r2SCAN+U gives CaMnB2O5 (P21/c) a total magnetic moment per atom of 0.00 Bohr magnetons per atom.
r2SCAN+U predicts that Cs2UCl6 (cesium hexachlorouranate(IV)) (P-3m1) has a total magnetic moment per atom of 0.22 Bohr magnetons per atom.
r²SCAN gives Ga5NiSc6 (Cmmm) a total magnetic moment per atom of 0.10 Bohr magnetons per atom.
r2SCAN+U predicts that V3O5F (Pm) has a total magnetic moment per atom of 0.44 Bohr magnetons per atom.
r2SCAN+U gives PuNaRbBr6 (P-31c) a total magnetic moment per atom of 0.44 Bohr magnetons per atom.
r²SCAN gives Gd6PoO12 (R-3) a total magnetic moment per atom of 0.00 Bohr magnetons per atom.
r²SCAN gives KTcP2O8 (R-3) a total magnetic moment per atom of 0.17 Bohr magnetons per atom.
r²SCAN predicts that CuScY2 (Imm2) has a total magnetic moment per atom of 0.00 Bohr magnetons per atom.
r²SCAN predicts that Pt6Co5Fe (Immm) has a total magnetic moment per atom of 1.31 Bohr magnetons per atom.
r2SCAN+U gives FeP4O11 (P21/c) a total magnetic moment per atom of 0.00 Bohr magnetons per atom.
r²SCAN gives K2EuC2O6 (R-3m) a total magnetic moment per atom of 0.64 Bohr magnetons per atom.
r²SCAN predicts that V3RhS6 (P-1) has a total magnetic moment per atom of 0.00 Bohr magnetons per atom.
r2SCAN+rVV10 predicts that C22H28MnN6O10S2 (P-1) has a total magnetic moment per atom of 0.07 Bohr magnetons per atom.
r²SCAN gives TaV2Sb (P42/mmc) a total magnetic moment per atom of 0.00 Bohr magnetons per atom.
r2SCAN+rVV10 gives U3Tl2NaSe8 (R3m) a total magnetic moment per atom of 0.36 Bohr magnetons per atom.
r2SCAN+rVV10 predicts that Rb4Ce3CrS8 (R-3m) has a total magnetic moment per atom of 0.38 Bohr magnetons per atom.
r²SCAN gives W2PuNaO8 (I-4) a total magnetic moment per atom of 0.42 Bohr magnetons per atom.
r2SCAN+U+rVV10 predicts that VTl2NaBr6 (R-3) has a total magnetic moment per atom of 0.20 Bohr magnetons per atom.
r2SCAN+U gives CrMg2F6 (P4_2/mnm) a total magnetic moment per atom of 0.44 Bohr magnetons per atom.
r2SCAN+U gives V2Li4F9 (P-3c1) a total magnetic moment per atom of 0.33 Bohr magnetons per atom.
r²SCAN predicts that Zr2MoCo (P4/mmm) has a total magnetic moment per atom of 0.00 Bohr magnetons per atom.
r2SCAN+U gives LaCeAl2O6 (P4/mmm) a total magnetic moment per atom of 0.10 Bohr magnetons per atom.
r²SCAN predicts that Sc4CoRu (I422) has a total magnetic moment per atom of 0.00 Bohr magnetons per atom.
r2SCAN+U+rVV10 gives LiAgFeBr5 (C2/c) a total magnetic moment per atom of 0.00 Bohr magnetons per atom.